DFT results

1. Ba4NiRe2O12 (R3m): PBE+U formation energy -2.63 eV/atom
2. HfNbO6Sr2 (I4/m, tetragonal): DFT (PBEsol) formation energy -3.21 eV/atom
3. orthorhombic Ba$_3$ZrSn$_2$O$_9$ (Cmmm): DFT (PBE) (remark: doubtful: it includes the strain energy of another functional's geometry) formation energy -2.55 eV/atom
4. monoclinic ordered CuIn$_{0.5}$Al$_{0.5}$O$_2$ (C2/m): DFT (PBEsol) formation energy -1.58 eV/atom
5. cubic Sn$_3$As$_4$ (Fd$\bar{3}$m): rev-vdW-DF2 formation energy 0.17 eV/atom
6. trigonal Ba$_2$SrHf$_3$O$_9$ (P$\bar{3}$m1): DFT (PBE) formation energy -3.38 eV/atom
7. orthorhombic ordered Ge$_{0.5}$Sn$_{0.5}$PbC (Imm2): WC (remark: doubtful: it includes the strain energy of another functional's geometry) formation energy 1.03 eV/atom
8. tetragonal BaAg$_2$Se$_2$ (I4/mmm): DFT (PBEsol) (remark: doubtful: it includes the strain energy of another functional's geometry) formation energy -0.84 eV/atom
9. SmNi2SiC (Cmcm): DFT (PBE) formation energy -0.44 eV/atom
10. rhombohedral ordered Sc$_{0.5}$Al$_{0.5}$N (R$\bar{3}$m): DFT (PBEsol) (remark: doubtful: it includes the strain energy of another functional's geometry) formation energy -1.66 eV/atom
11. Al3As2Sb (P3m1): DFT (PBEsol) formation energy -0.29 eV/atom
12. tetragonal KYTi$_2$O$_6$ (I$\bar{4}$2m): DFT (PBEsol) formation energy -3.06 eV/atom
13. tetragonal TlCuMnN$_2$ (P$\bar{4}$m2): DFT (PBEsol) formation energy 0.28 eV/atom
14. monoclinic Y$_4$PO$_4$I (C2/m): MACE-MPA-0 (machine-learned potential) formation energy -2.93 eV/atom
15. rhombohedral HfNbCN (R3m): r2SCAN+rVV10 (remark: doubtful: it includes the strain energy of another functional's geometry) formation energy -1.32 eV/atom
16. trigonal HfNb$_2$N$_3$ (P$\bar{3}$m1): PET-MAD-S 1.6 (machine-learned potential) formation energy -1.42 eV/atom
17. trigonal ordered SnS$_{0.6}$Se$_{1.4}$ (P3m1): SevenNet-0+D3(BJ) (machine-learned potential) formation energy -0.45 eV/atom
18. ZrS2 (P42/nmc): PET-MAD-S 1.6 (machine-learned potential) formation energy -1.59 eV/atom; vs experiment: ZrS2 (hexagonal, P-3m1): formation enthalpy = -577.4 kJ/mol (298 K)
19. monoclinic ordered K$_{0.5}$Li$_{0.5}$Ta$_{0.5}$Nb$_{0.5}$O$_3$ (C2): DFT (r2SCAN) (remark: doubtful: it includes the strain energy of another functional's geometry) formation energy -2.77 eV/atom
20. monoclinic SnMoSe$_4$ (P2/m): DFT-LDA formation energy -0.31 eV/atom
21. orthorhombic MgCoSn$_2$H$_6$ (Amm2): DFT (PBEsol) (remark: doubtful: it includes the strain energy of another functional's geometry) formation energy 0.19 eV/atom
22. Pb4S2SeTe (C2/m): DFT-LDA formation energy -0.61 eV/atom
23. Pd2GeSi (Cm): DFT-LDA formation energy -0.57 eV/atom
24. monoclinic PbGe$_2$Si$_3$N$_8$ (Pm): DFT (PBEsol) formation energy -0.36 eV/atom